{"formula": "amorphous HfO2 with 6.7 OH/nm²", "case": "(cyclopentadienyl)tris(dimethylamido)hafnium adsorbed on a full inhibitor layer of 1-hexyne (bound by BuCCH + OH* → C6H9* + H2O; 5.0 per nm²), less one molecule per cell,, 1.19 nm² supercell", "xc": "transition-state theory on ωB97M-V//r2SCAN+rVV10", "remark": "not checked against measurements; one patch of a glass that a learned potential made; with estimated vibrations", "Arrhenius activation energy of molecular desorption at 250 °C [eV]": 0.95, "base-10 logarithm of the rate constant for desorption of the intact molecule in s⁻¹ at 150 °C": 7.7, "base-10 logarithm of the rate constant for desorption of the intact molecule in s⁻¹ at 250 °C": 9.9, "base-10 logarithm of the rate constant for desorption of the intact molecule in s⁻¹ at 350 °C": 11.4}
{"formula": "amorphous Al2O3 with 7.2 OH/nm²", "case": "reaction [C7H5O2]* + MoCl5 → Cl* + [C7H5O2]MoCl4* at a full inhibitor layer of benzoic acid (bound by PhCOOH + OH* → C7H5O2* + H2O; 4.5 per nm²), less one molecule per cell,, 1.11 nm² supercell", "xc": "optB88-vdW//r2SCAN+rVV10", "remark": "not checked against measurements; a chelated product may be lower; a product has no bond to the surface, and might desorb; one patch of a glass that a learned potential made; other bonds change too; the slab has a lower form", "energy change of reaction from isolated reactants to adsorbed products [eV]": 0.02}